DFT results

Q: What does r2SCAN+rVV10 give for one Mo atom on a perfect InSe monolayer without a substrate (where it lands, in a periodic sheet of 64 atoms)?
A: The highest filled level relative to the vacuum (on the atom's side) is -4.33 eV and the lowest empty level relative to the vacuum (on the atom's side) is -4.01 eV.